Calculated properties

* the reaction cyclo[C(C)CHCHCHCH]* → cyclo[C(C)CCHCHCH]* + H* on Rh(211): optB88-vdW//rev-vdW-DF2 (remark: not checked against measurements) energy change of the surface reaction, each species adsorbed on its own 0.41 eV
* pseudomorphic Nb/Ag(100), 2 atomic layers thick: r2SCAN+rVV10 Φ 4.64 eV, shortest distance between the first layer and substrate Ag atoms 2.97 Å, Bader charge per atom in the first layer 0.43 e, magnitude of the topmost atomic layer's Hirshfeld magnetic moment per atom (spin only) 0.00 Bohr magnetons, E$_{d}$ − E$_{F}$ of the surface layer 0.79 eV
* m-HfO$_{2}$, C-F pair (C$_\text{O}$–F$_\text{O}$), charge 0, spin 1/2, on the O site with 4 Hf at a mean 2.20 Å and the O site with 3 Hf at a mean 2.08 Å, about C1 symmetry, nucleus: Hf with 6 O at 2.06 to 2.25 Å and 1 C at 2.24 Å, 2.24 Å from the atom with the most spin: PBEsol on HSE06 geometries (remark: this charge is never the stable one; the isotropic part lacks core polarization) isotropic hyperfine coupling constant of ¹⁷⁷Hf 48.8 MHz, axial part (A∥ − A$_{iso}$)/2 of the ¹⁷⁷Hf hyperfine tensor 7.16 MHz
* alpha-quartz SiO$_{2}$ [No. 154], Si-site Au (Au$_\text{Si}$), q = 0, S = 1/2, approximately C1 symmetry: PBEsol on HSE06 geometries net unpaired spin on all gold atoms combined 0.26 electrons, net unpaired spin on all oxygen atoms combined 0.74 electrons, net unpaired spin on all silicon atoms combined 0.00 electrons